DFT results

slab of hexagonal wurtzite Al0.75Sc0.25N(0001) in contact on both sides with the (0001) surface of short-circuited cobalt electrodes, 8 cation planes across the film, ordered cation sublattice with zigzag chains of the minority species, film's in-plane lattice imposed on hcp Co, abrupt interfaces and a single domain assumed / LDA on r²SCAN+rVV10 geometries (remark: the same calculation in r2SCAN+rVV10 missed its lab check; an electrode reconstructed; includes any change in the interface's bonding) / change in electron Schottky barrier height on polarization reversal (P away from minus toward the electrode): -0.25 eV
a shorted capacitor of tetragonal (P4mm) KNbO3 (001) between Ir(001) electrodes, 17 cation planes thick, ending in KO, fcc Ir strained to fit the film, abrupt single-domain model / RPBE on r²SCAN+rVV10 geometries (remark: the same calculation in r2SCAN+rVV10 missed its lab check; carriers spilled into the film in r2SCAN+rVV10, so barriers and fields reflect a pinned band edge, not the interface; includes any change in the interface's bonding) / change in electron Schottky barrier height on polarization reversal (P away from minus toward the electrode): 0.49 eV
a shorted capacitor of polar (Pca21) Hf0.5Zr0.5O2 (111) between Si-ended CoSi2(111) electrodes, 6 cation planes thick, ordered alloy, fluorite-type CoSi2 strained to fit the film, abrupt single-domain model, polarization counted from cubic fluorite / r²SCAN+rVV10 (remark: this method missed its lab check; includes any change in the interface's bonding) / change in electron Schottky barrier height on polarization reversal (P away from minus toward the electrode): 0.00 eV / Φn(P away from electrode) − Φn(P toward electrode), scaled to a thick film: 0.00 eV / effective electrode screening length (λ_eff): -0.001 angstrom
shorted PbTiO3-based FeCAP (P4mm phase, (001) orientation) with Pt(001) electrodes, single-domain TiO2-terminated slab at -3% biaxial misfit strain, 17 cation layers thick, fcc Pt constrained to the slab's in-plane lattice, abrupt contacts / PBEsol on r²SCAN+rVV10 geometries (remark: the same calculation in r2SCAN+rVV10 missed its lab check; includes any change in the interface's bonding) / change in electron Schottky barrier height on polarization reversal (P away from minus toward the electrode): -0.24 eV
hexagonal wurtzite AlN(0001) slab between the N-terminated (111) surfaces of two HfN electrodes shorted together, 8 cation layers thick, rock-salt HfN strained to match the film, abrupt interfaces, single domain / PBEsol with a finer k-mesh on r²SCAN+rVV10 geometries (remark: the same calculation in r2SCAN+rVV10 missed its lab check; includes any change in the interface's bonding) / change in electron Schottky barrier height on polarization reversal (P away from minus toward the electrode): -1.61 eV
slab of hexagonal wurtzite Al0.67Sc0.33N(0001) in contact on both sides with the (0001) surface of short-circuited ruthenium electrodes, 8 cation planes across the film, ordered cation sublattice with zigzag chains of the minority species, film's in-plane lattice imposed on hcp Ru, abrupt interfaces and a single domain assumed / RPBE on r²SCAN+rVV10 geometries (remark: the same calculation in r2SCAN+rVV10 missed its lab check; includes any change in the interface's bonding) / change in electron Schottky barrier height on polarization reversal (P away from minus toward the electrode): -0.29 eV
shorted MIM capacitor with a wurtzite Al0.67Sc0.33N(0001) dielectric and Pt(111) electrodes, 8 cation planes thick, ordered alloy with zigzag chains of the rarer cation, fcc Pt strained to fit the film, abrupt single-domain model, with 1/3 H added for each outermost cation at its top interface, at the top electrode / PBEsol with a finer k-mesh on r²SCAN+rVV10 geometries (remark: the same calculation in r2SCAN+rVV10 missed its lab check; includes any change in the interface's bonding) / change in electron Schottky barrier height on polarization reversal (P away from minus toward the electrode): -0.11 eV
zero-bias (short-circuit) FE-Hf0.5Zr0.5O2(001) (Pca2_1) capacitor with two VO2-terminated SrVO3(001) contacts, 8 cation planes thick, ordered alloy, cubic perovskite SrVO3 strained to fit the film, abrupt single-domain model, polarization counted from cubic fluorite / RPBE on r²SCAN+rVV10 geometries (remark: the same calculation in r2SCAN+rVV10 missed its lab check; the electrode is strained by up to 6.8%; an electrode reconstructed; sensitive to spin; includes any change in the interface's bonding) / change in electron Schottky barrier height on polarization reversal (P away from minus toward the electrode): -0.07 eV
a shorted capacitor of tetragonal (P4mm) BaTiO3 (001) between Pt(001) electrodes, 17 cation planes thick, ending in BaO, fcc Pt strained to fit the film, abrupt single-domain model / RPBE on r²SCAN+rVV10 geometries (remark: the same calculation in r2SCAN+rVV10 missed its lab check; includes any change in the interface's bonding) / change in electron Schottky barrier height on polarization reversal (P away from minus toward the electrode): -0.40 eV
a shorted capacitor of wurtzite Ga0.67Sc0.33N (0001) between Pt(111) electrodes, 8 cation planes thick, ordered alloy with zigzag chains of the rarer cation, fcc Pt strained to fit the film, abrupt single-domain model / LDA on r²SCAN+rVV10 geometries (remark: the same calculation in r2SCAN+rVV10 missed its lab check; includes any change in the interface's bonding) / change in electron Schottky barrier height on polarization reversal (P away from minus toward the electrode): -0.24 eV
shorted BaTiO3-based FeCAP (P4mm phase, (001) orientation) with Pd(001) electrodes, 17 cation planes thick, ending in BaO, fcc Pd strained to fit the film, abrupt single-domain model / PBEsol on r²SCAN+rVV10 geometries (remark: the same calculation in r2SCAN+rVV10 missed its lab check; includes any change in the interface's bonding) / change in electron Schottky barrier height on polarization reversal (P away from minus toward the electrode): 0.26 eV
MFM capacitor at 0 V (ferroelectric: Pca21 ZrO2 (111), both electrodes: Mo (111)), 6-cation-layer film, bcc-Mo strained to the film lattice, abrupt monodomain model, polarization referenced to the cubic fluorite phase / PBEsol on r²SCAN+rVV10 geometries (remark: the same calculation in r2SCAN+rVV10 missed its lab check; the electrode is strained by up to 6.8%; includes any change in the interface's bonding) / change in electron Schottky barrier height on polarization reversal (P away from minus toward the electrode): -0.28 eV